Computed values

| Compound | Functional | Remark | Rh-P distance in the transition state (breaking bond) [Å] | Magnitude of the transition state's imaginary frequency (rigid slab) [cm-1] | Net Bader charge on the adsorbate in the transition state [e] | Zero-point correction to the forward barrier [eV] |
|---|---|---|---|---|---|---|
| RhCl(PF3)2(a) → RhCl(PF3)(a) + PF3(a) on the rhodium (100) surface | rev-vdW-DF2 | it probably has a faster way to split | 3.25 | 25 | -0.35 | 0.00 |